Computed values

1. CaMn₂(P₂O₇)₂ in P1: r²SCAN+U shifted to the HSE06 gap energy at which direct absorption first reaches 1 per micrometre 3.11 eV, calculated E_onset − E_g 0.21 eV, energy at which direct absorption first reaches 10 per micrometre 3.69 eV, direct contribution to the absorption coefficient at 589 nm 0.00 per μm, maximum theoretical PV efficiency for a 0.5-micrometer-thick absorber (direct absorption only) 3.1 %
2. RbLiUBr5 in C2/c: r²SCAN+U shifted to the HSE06 gap energy at which direct absorption first reaches 1 per micrometre 3.04 eV, calculated E_onset − E_g 0.03 eV, energy at which direct absorption first reaches 10 per micrometre 3.19 eV, direct contribution to the absorption coefficient at 589 nm 0.00 per μm, maximum theoretical PV efficiency for a 0.5-micrometer-thick absorber (direct absorption only) 4.0 %
3. YMnGeO₅ in P1̄: r²SCAN+U shifted to the HSE06 gap energy at which direct absorption first reaches 1 per micrometre 3.33 eV, calculated E_onset − E_g 0.21 eV, energy at which direct absorption first reaches 10 per micrometre 4.37 eV, direct contribution to the absorption coefficient at 589 nm 0.00 per μm, maximum theoretical PV efficiency for a 0.5-micrometer-thick absorber (direct absorption only) 1.9 %
4. C₁₄H₁₂Br₂CoO₆ in C2/c: r²SCAN+rVV10 shifted to the HSE06 gap energy at which direct absorption first reaches 1 per micrometre 3.11 eV, calculated E_onset − E_g 0.23 eV, energy at which direct absorption first reaches 10 per micrometre 3.79 eV, direct contribution to the absorption coefficient at 589 nm 0.00 per μm, maximum theoretical PV efficiency for a 0.5-micrometer-thick absorber (direct absorption only) 4.5 %
5. KAsO3 in Pbcn: r²SCAN shifted to the HSE06 gap energy at which direct absorption first reaches 1 per micrometre 5.68 eV, calculated E_onset − E_g 0.36 eV, energy at which direct absorption first reaches 10 per micrometre 6.29 eV, direct contribution to the absorption coefficient at 589 nm 0.00 per μm, maximum theoretical PV efficiency for a 0.5-micrometer-thick absorber (direct absorption only) 0.0 %
6. K2Al2O3F2 in C2/m: r²SCAN shifted to the HSE06 gap energy at which direct absorption first reaches 1 per micrometre 6.86 eV, calculated E_onset − E_g 1.03 eV, energy at which direct absorption first reaches 10 per micrometre 7.72 eV, direct contribution to the absorption coefficient at 589 nm 0.00 per μm, maximum theoretical PV efficiency for a 0.5-micrometer-thick absorber (direct absorption only) 0.0 %
7. K2Sc2SnO6 in C2/m: r²SCAN shifted to the HSE06 gap energy at which direct absorption first reaches 1 per micrometre 5.52 eV, calculated E_onset − E_g 0.20 eV, energy at which direct absorption first reaches 10 per micrometre 5.85 eV, direct contribution to the absorption coefficient at 589 nm 0.00 per μm, maximum theoretical PV efficiency for a 0.5-micrometer-thick absorber (direct absorption only) 0.0 %
8. LiAuBr₂ in R3̄m: r²SCAN+rVV10 shifted to the HSE06 gap energy at which direct absorption first reaches 1 per micrometre 4.32 eV, calculated E_onset − E_g 0.69 eV, energy at which direct absorption first reaches 10 per micrometre 4.88 eV, direct contribution to the absorption coefficient at 589 nm 0.00 per μm, maximum theoretical PV efficiency for a 0.5-micrometer-thick absorber (direct absorption only) 0.0 %
9. Rb₂Ti₆O₁₃ in C2/m: r²SCAN shifted to the HSE06 gap energy at which direct absorption first reaches 1 per micrometre 4.50 eV, calculated E_onset − E_g 0.15 eV, energy at which direct absorption first reaches 10 per micrometre 4.68 eV, direct contribution to the absorption coefficient at 589 nm 0.00 per μm, maximum theoretical PV efficiency for a 0.5-micrometer-thick absorber (direct absorption only) 0.0 %
10. Na₅YMo₄O₁₆ in I4₁/a: r²SCAN shifted to the HSE06 gap energy at which direct absorption first reaches 1 per micrometre 5.47 eV, calculated E_onset − E_g 0.10 eV, energy at which direct absorption first reaches 10 per micrometre 5.58 eV, direct contribution to the absorption coefficient at 589 nm 0.00 per μm, maximum theoretical PV efficiency for a 0.5-micrometer-thick absorber (direct absorption only) 0.0 %
11. BaAlPaO₅ in C2/c: r²SCAN shifted to the HSE06 gap energy at which direct absorption first reaches 1 per micrometre 5.65 eV, calculated E_onset − E_g 0.34 eV, energy at which direct absorption first reaches 10 per micrometre 6.01 eV, direct contribution to the absorption coefficient at 589 nm 0.00 per μm, maximum theoretical PV efficiency for a 0.5-micrometer-thick absorber (direct absorption only) 0.0 %
12. KAgSO₄ in P6₃: r²SCAN shifted to the HSE06 gap energy at which direct absorption first reaches 1 per micrometre 5.30 eV, calculated E_onset − E_g 0.88 eV, energy at which direct absorption first reaches 10 per micrometre 6.49 eV, direct contribution to the absorption coefficient at 589 nm 0.00 per μm, maximum theoretical PV efficiency for a 0.5-micrometer-thick absorber (direct absorption only) 0.0 %
13. C4H5N3O5 in Cmc21: r²SCAN+rVV10 shifted to the HSE06 gap energy at which direct absorption first reaches 1 per micrometre 4.20 eV, calculated E_onset − E_g 0.49 eV, energy at which direct absorption first reaches 10 per micrometre 4.29 eV, direct contribution to the absorption coefficient at 589 nm 0.00 per μm, maximum theoretical PV efficiency for a 0.5-micrometer-thick absorber (direct absorption only) 0.0 %
14. RaEu₂F₈ in C2/m: r²SCAN shifted to the HSE06 gap energy at which direct absorption first reaches 1 per micrometre 5.25 eV, calculated E_onset − E_g 0.01 eV, energy at which direct absorption first reaches 10 per micrometre 6.64 eV, direct contribution to the absorption coefficient at 589 nm 0.00 per μm, maximum theoretical PV efficiency for a 0.5-micrometer-thick absorber (direct absorption only) 0.0 %
15. CsAgV2Cl8 in P-3: r²SCAN+U+rVV10 shifted to the HSE06 gap energy at which direct absorption first reaches 1 per micrometre 3.30 eV, calculated E_onset − E_g 0.03 eV, energy at which direct absorption first reaches 10 per micrometre 3.38 eV, direct contribution to the absorption coefficient at 589 nm 0.00 per μm, maximum theoretical PV efficiency for a 0.5-micrometer-thick absorber (direct absorption only) 2.3 %
16. C11H12Cl2N2OS2 in P-1: r²SCAN+rVV10 shifted to the HSE06 gap energy at which direct absorption first reaches 1 per micrometre 3.96 eV, calculated E_onset − E_g 0.00 eV, energy at which direct absorption first reaches 10 per micrometre 4.06 eV, direct contribution to the absorption coefficient at 589 nm 0.00 per μm, maximum theoretical PV efficiency for a 0.5-micrometer-thick absorber (direct absorption only) 0.0 %
17. C₅H₄CaN₂O₅ in P2₁/c: r²SCAN+rVV10 shifted to the HSE06 gap energy at which direct absorption first reaches 1 per micrometre 3.93 eV, calculated E_onset − E_g 0.19 eV, energy at which direct absorption first reaches 10 per micrometre 4.17 eV, direct contribution to the absorption coefficient at 589 nm 0.00 per μm, maximum theoretical PV efficiency for a 0.5-micrometer-thick absorber (direct absorption only) 0.1 %
18. K₃Ce(PO₄)₂ in P2₁/m: r²SCAN+U shifted to the HSE06 gap energy at which direct absorption first reaches 1 per micrometre 6.68 eV, calculated E_onset − E_g 1.85 eV, energy at which direct absorption first reaches 10 per micrometre 7.93 eV, direct contribution to the absorption coefficient at 589 nm 0.00 per μm, maximum theoretical PV efficiency for a 0.5-micrometer-thick absorber (direct absorption only) 0.0 %
19. BPS4 in I222: r²SCAN+rVV10 shifted to the HSE06 gap energy at which direct absorption first reaches 1 per micrometre 3.85 eV, calculated E_onset − E_g 0.76 eV, energy at which direct absorption first reaches 10 per micrometre 4.25 eV, direct contribution to the absorption coefficient at 589 nm 0.00 per μm, maximum theoretical PV efficiency for a 0.5-micrometer-thick absorber (direct absorption only) 0.5 %
20. Ca₃Fe₂Zr₂SiO₁₂ in I4₁/acd: r²SCAN+U shifted to the HSE06 gap energy at which direct absorption first reaches 1 per micrometre 4.39 eV, calculated E_onset − E_g 0.04 eV, energy at which direct absorption first reaches 10 per micrometre 4.79 eV, direct contribution to the absorption coefficient at 589 nm 0.00 per μm, maximum theoretical PV efficiency for a 0.5-micrometer-thick absorber (direct absorption only) 0.0 %
21. K₃Ca₂HgF₉ in P3̄m1: r²SCAN shifted to the HSE06 gap energy at which direct absorption first reaches 1 per micrometre 7.05 eV, calculated E_onset − E_g 1.43 eV, energy at which direct absorption first reaches 10 per micrometre 7.21 eV, direct contribution to the absorption coefficient at 589 nm 0.00 per μm, maximum theoretical PV efficiency for a 0.5-micrometer-thick absorber (direct absorption only) 0.0 %
22. CsInSiO₄ in Imm2: r²SCAN shifted to the HSE06 gap energy at which direct absorption first reaches 1 per micrometre 4.82 eV, calculated E_onset − E_g 0.37 eV, energy at which direct absorption first reaches 10 per micrometre 5.53 eV, direct contribution to the absorption coefficient at 589 nm 0.00 per μm, maximum theoretical PV efficiency for a 0.5-micrometer-thick absorber (direct absorption only) 0.0 %
23. C₆H₁₆I₂N₂Pt in C2/c: r²SCAN+rVV10 shifted to the HSE06 gap energy at which direct absorption first reaches 1 per micrometre 3.54 eV, calculated E_onset − E_g 0.03 eV, energy at which direct absorption first reaches 10 per micrometre 3.88 eV, direct contribution to the absorption coefficient at 589 nm 0.00 per μm, maximum theoretical PV efficiency for a 0.5-micrometer-thick absorber (direct absorption only) 1.1 %
24. YCd₄O(BO₃)₃ in Cm: r²SCAN shifted to the HSE06 gap energy at which direct absorption first reaches 1 per micrometre 4.83 eV, calculated E_onset − E_g 1.08 eV, energy at which direct absorption first reaches 10 per micrometre 5.73 eV, direct contribution to the absorption coefficient at 589 nm 0.00 per μm, maximum theoretical PV efficiency for a 0.5-micrometer-thick absorber (direct absorption only) 0.0 %